Calculated properties

Crystal  Case  Method  Remark  Result
the aqueous cleavage of the Si-N bond of Si(NH2)3-N(SiH3)2 (a cluster model of silicon nitride) by NH3  3 further explicit waters, etchant at 1 mol/L, associative path  LC-ωPBE-D3(BJ)/SMD//B3LYP-D4  this method missed its lab check; in ωB97M-V/SMD it lies below a neighboring minimum, so is no barrier from that side  Gibbs energy of the second transition state relative to the separated reactants (Si-N forms, 25 °C) 65.3 kJ/mol
splitting of Si(CH3)(OH)2–OSiH3 (a cluster mimicking low-k organosilica) at the Si–O bond by HF under aqueous conditions  3 further explicit waters, etchant at 1 mol/L, associative path  DLPNO-CCSD(T)/CBS//B3LYP-D4 plus ωB97M-V/SMD solvation  this method missed its lab check; in ωB97M-V/SMD it lies below a neighboring minimum, so is no barrier from that side  Gibbs energy of the second transition state relative to the separated reactants (H transfer, 25 °C) 65.1 kJ/mol; Gibbs energy of the third transition state relative to the separated reactants (Si-O breaks, 25 °C) 47.9 kJ/mol
the aqueous cleavage of the Si-O bond of Si(OH)2F-OSiH3 (a cluster model of SiO2) by acid hydrolysis with H3O⁺  2 further explicit waters, etchant at 1 mol/L, associative path  ωB97M-V/C-PCM//B3LYP-D4  this method missed its lab check; in ωB97M-V/SMD it lies below a neighboring minimum, so is no barrier from that side; the vibrations don't confirm a saddle; probably too high, as the hydronium must stay beside the bond  Gibbs energy of the second transition state relative to the separated reactants (H transfer, 25 °C) 83.5 kJ/mol
acid hydrolysis of the Si–N bond in the silicon nitride cluster model Si(NHSiH3)2(NH2)-NHSiH3 by H3O⁺ in aqueous solution  3 further explicit waters, etchant at 1 mol/L, associative path  ωB97M-V/C-PCM//B3LYP-D4  this method missed its lab check; in ωB97M-V/SMD it lies below a neighboring minimum, so is no barrier from that side  Gibbs energy of the second transition state relative to the separated reactants (H transfer, 25 °C) 14.6 kJ/mol
Ge-Ge bond-breaking step in germanium etching by aqueous F⁻ (cluster model Ge(GeH3)2F-GeH3)  3 further explicit waters, etchant at 1 mol/L, associative path  ωB97M-V/C-PCM//B3LYP-D4  this method missed its lab check; the vibrations don't confirm a saddle  Gibbs energy of the second transition state relative to the separated reactants (Ge-O forms and Ge-Ge breaks, 25 °C) 107.4 kJ/mol
aqueous oxidation of the Si-C bond of SiF3-CH3 (a cluster model of a low-k organosilicate) by H2O2 with F⁻  3 further explicit waters, etchant at 1 mol/L, its parts already together, multistep oxidation  ωB97M-V/SMD//B3LYP-D4  this method missed its lab check; probably too high, as this functional overestimates saddles with a long O-O bond  Gibbs energy of the second transition state relative to the separated reactants (Si-O forms, C-O forms, Si-C breaks, O-O breaks and H transfer, 25 °C) 129.9 kJ/mol
the aqueous oxidation of the Si-C bond of Si(OH)3-CH3 (a cluster model of a low-k organosilicate) by H2O2  3 further explicit waters, etchant at 1 mol/L, multistep oxidation  ωB97M-V/C-PCM//B3LYP-D4  this method missed its lab check; probably too high, as this functional overestimates saddles with a long O-O bond  Gibbs energy of the second transition state relative to the separated reactants (C-O forms, Si-C breaks and O-O breaks, 25 °C) 175.6 kJ/mol
aqueous Si–N bond cleavage in Si(NH2)2F-NHSiH3 (Si3N4 cluster model) by H2O with the assistance of NH3  3 further explicit waters, etchant at 1 mol/L, associative path  ωB97M-V/C-PCM//B3LYP-D4  this method missed its lab check; in ωB97M-V/SMD it lies below a neighboring minimum, so is no barrier from that side  Gibbs energy of the second transition state relative to the separated reactants (H transfer, 25 °C) 32.9 kJ/mol; Gibbs energy of the third transition state relative to the separated reactants (H transfer, 25 °C) 4.4 kJ/mol
the aqueous cleavage of the Si-H bond of Si(SiH3)(PH2)(OH)-H (a cluster model of silicon with phosphorus) by F⁻  3 further explicit waters, etchant at 1 mol/L, associative path  ωB97M-V/C-PCM//B3LYP-D4  this method missed its lab check; no saddle was found, so a constrained structure stands in for it  Gibbs energy of the second transition state relative to the separated reactants (Si-H breaks, 25 °C) 74.1 kJ/mol
acid-mediated (H3O⁺) hydrolytic scission of the Si–O bond in aqueous Si(OH)3-OZr(OH)3 (a molecular model of zirconium silicate)  3 further explicit waters, etchant at 1 mol/L, associative path  ωB97M-V/C-PCM//B3LYP-D4  this method missed its lab check; in ωB97M-V/SMD it lies below a neighboring minimum, so is no barrier from that side; includes the metal's uptake of water; the metal may hold too few waters; forms with a further bridge, which can be much lower, were left out  Gibbs energy of the second transition state relative to the separated reactants (H transfer, 25 °C) -10.7 kJ/mol
the aqueous cleavage of the Si-N bond of Si(NHSiH3)2F-NHSiH3 (a cluster model of silicon nitride) by OH⁻ with N(CH3)4⁺  3 further explicit waters, etchant at 1 mol/L, its parts already together, associative path  PBE0-D3(BJ)/SMD//B3LYP-D4  this method missed its lab check; in ωB97M-V/SMD it lies below a neighboring minimum, so is no barrier from that side  Gibbs energy of the second transition state relative to the separated reactants (H transfer, 25 °C) 10.5 kJ/mol
the aqueous oxidation of the Ge-H bond of GeF3-H by H2O2  3 further explicit waters, etchant at 1 mol/L, multistep oxidation  LC-ωPBE-D3(BJ)/SMD//B3LYP-D4  this method missed its lab check; in ωB97M-V/SMD it lies below a neighboring minimum, so is no barrier from that side  Gibbs energy of the second transition state relative to the separated reactants (H transfer, 25 °C) 38.7 kJ/mol
reaction in water in which H2O2, acting with the H3O⁺ cation, oxidizes the Ga–As bond of Ga(OH)2(H2O)-AsH2 (a molecular model of GaAs)  3 further explicit waters, etchant at 1 mol/L, its parts already together, multistep oxidation  PBE0-D3(BJ)/SMD//B3LYP-D4  this method missed its lab check; in ωB97M-V/SMD it lies below a neighboring minimum, so is no barrier from that side; includes the metal's uptake of water; the metal may hold too few waters  Gibbs energy of the second transition state relative to the separated reactants (2 H transfers, 25 °C) -292.8 kJ/mol
the aqueous cleavage of the Si-N bond of Si(NH2)2(OH)-NHSiH3 (a cluster model of silicon nitride) by HF with HCl  3 further explicit waters, etchant at 1 mol/L, its parts already together, associative path  r²SCAN-D4/SMD//B3LYP-D4  this method missed its lab check; the vibrations don't confirm a saddle  Gibbs energy of the second transition state relative to the separated reactants (Si-O forms, 25 °C) -80.1 kJ/mol
aqueous cleavage of the Si-O bond of Si(OSi(OH)3)2F-OSi(OH)3 (a cluster model of SiO2) by HF with H3O⁺  3 further explicit waters, etchant at 1 mol/L, its parts already together, associative path  LC-ωPBE-D3(BJ)/SMD//B3LYP-D4  this method missed its lab check; in ωB97M-V/SMD it lies below a neighboring minimum, so is no barrier from that side  Gibbs energy of the second transition state relative to the separated reactants (Si-O breaks and H transfer, 25 °C) 53.9 kJ/mol
the aqueous cleavage of the Si-O bond of Si(OSiH3)F2-OSiH3 (a cluster model of SiO2) by water (helped by H2PO4⁻)  3 further explicit waters, etchant at 1 mol/L, associative path  ωB97M-V/SMD//B3LYP-D4  this method missed its lab check; in ωB97M-V/SMD it lies below a neighboring minimum, so is no barrier from that side  Gibbs energy of the second transition state relative to the separated reactants (H transfer, 25 °C) 19.5 kJ/mol; Gibbs energy of the third transition state relative to the separated reactants (H transfer, 25 °C) 31.1 kJ/mol